{"compound": "monoclinic MnPS₃ (manganese phosphorus trisulfide)", "space_group": "No. 12", "system": "(0 0 1) facet, terminated by 3 S over P, from the bulk band edges", "method": "r²SCAN+rVV10", "ionization potential [eV]": 6.08}
{"compound": "monoclinic Ca₆Te₅Se", "space_group": "No. 12", "system": "(1 3 1) facet, terminated by Ca₆Te₅Se over Ca₆Te₅Se, from the bulk band edges", "method": "HSE", "electron affinity [eV]": 2.59}
{"compound": "orthorhombic TlAgTe", "space_group": "No. 62", "system": "Fe dopant on an Ag site (FeAg)", "method": "r²SCAN+rVV10 with HSE06 band edges", "zero phonon line (hole capture at charge 0) [eV]": 0.82, "relaxation energy (hole capture at charge 0) [eV]": 0.13, "emission peak if radiative (hole capture at charge 0) [eV]": 0.69, "emission width at 300 K (hole capture at charge 0) [eV]": 0.20}
{"compound": "rhombohedral Li₄SrP₂", "space_group": "No. 166", "system": "P vacancy (VP)", "method": "r²SCAN with HSE06 band edges", "remark": "further charges may be stable", "unpaired electrons (charge +2)": 1, "unpaired electrons (charge +1)": 0.00}
{"compound": "Ba2Nb5O9", "space_group": "P4/mmm", "system": "neutral O vacancy, site 2h at 0.5 0.5 0.16, O-rich", "method": "r²SCAN", "unrelaxed formation energy [eV]": 6.55, "change of net moment [μB]": 0.0}
{"compound": "tetragonal Ti₄N₅", "space_group": "No. 87", "system": "(1 1 0) facet, terminated by a half-occupied layer of N over Ti and N", "method": "r²SCAN", "outer atoms move out from slab middle (N) [Å]": -0.05}
{"compound": "monoclinic InGaZnO₄ (IGZO)", "space_group": "No. 10", "system": "pair made of a N dopant on an O site and a Sn dopant on an In site (NO–SnIn), ordered alloy", "method": "HSE", "net spin moment (charge +1) [μB]": 1, "net spin moment (charge 0) [μB]": 0}
{"compound": "tetragonal ordered TiVGe₀.₅Si₀.₅", "space_group": "No. 99", "system": "(0 0 1) facet, terminated by Ti over Si", "method": "r²SCAN", "work function [eV]": 3.27}
{"compound": "monoclinic Ba₂Sc₂(B₂O₅)(BO₃)₂", "space_group": "No. 15", "system": "(0 0 1) facet, terminated by a half-occupied layer of Sc₂O₂ over O, from the bulk band edges", "method": "HSE", "electron affinity [eV]": 0.84}
{"compound": "cubic YbCu₄Cd", "space_group": "No. 216", "system": "(1 1 1) facet, terminated by Cd over Cu", "method": "r²SCAN", "work function [eV]": 4.30}
{"compound": "monoclinic HfO2", "space_group": "P21/c", "system": "N on O's site next to interstitial H", "method": "r²SCAN", "remark": "the host may rearrange around N_O–H_i(+6); N_O–H_i(+6) may not be converged; N_O(+5) may not be converged", "binding energy (positive if they attract) (N_O(+5) + H_i(+1) → N_O–H_i(+6)) [eV]": -0.80}
{"compound": "monoclinic BiTeI (bismuth telluroiodide)", "space_group": "No. 11", "system": "Te vacancy (VTe), in equilibrium with the competing phases the host would decompose into", "method": "r²SCAN+rVV10 with HSE06 band edges", "remark": "further charges may be stable", "formation energy with Fermi level at valence band top (charge +2) [eV]": 0.19, "formation energy with Fermi level at valence band top (charge +1) [eV]": 0.77, "formation energy with Fermi level at valence band top (charge 0) [eV]": 1.16, "formation energy with Fermi level at valence band top (charge -1) [eV]": 2.56, "formation energy with Fermi level at valence band top (charge -2) [eV]": 3.65}
{"compound": "HfSTe", "space_group": "No. 164", "system": "random solid solution", "method": "HSE", "computed band gap [eV]": 0.64}
{"compound": "orthorhombic YbPdGa", "space_group": "No. 62", "system": "(1 0 0) facet, terminated by Yb over Ga", "method": "r²SCAN", "outer atoms move out from slab middle (Yb) [Å]": -0.12}
{"compound": "monoclinic ScNb₂O₆", "space_group": "No. 14", "system": "neutral O vacancy (VO), 4e site (0.44, 0.2, 0.64), under O-rich conditions", "method": "r²SCAN", "formation energy [eV]": 5.47}
{"compound": "2H-SnS2", "space_group": "P-3m1", "system": "Ga on Sn's site", "method": "HSE", "remark": "further charges may be stable", "transition level above valence band (+1/-1) [eV]": 0.67, "transition level below conduction band (+1/-1) [eV]": 1.65}